r2SCAN+SOC predicts that Mn3O2F4 (#2) has a magnetic anisotropy constant of 0.27 MJ/m³, a magnetic anisotropy energy of 0.059 meV per magnetic atom, a magnetic anisotropy field of 0.47 T, a magnetic hardness parameter of 0.40, a bound on the energy product of 366 kJ/m³ and a spin magnetisation of 1.45 T.
r2SCAN+U predicts that BaFeSi4O10 (#130) has a Curie Weiss temperature of 0.028 K.